DFT results

Compound & Symmetry & Functional & Electronic density of states at the Fermi level N(E$_F$) [per eV per atom] \\
\hline
alpha-BaAl$_2$Ge$_2$ & - & r2SCAN meta-GGA & 0.051 \\
monoclinic Tm$_2$Fe$_2$Si$_2$C & C2/m, monoclinic & r2SCAN meta-GGA & 0.34 \\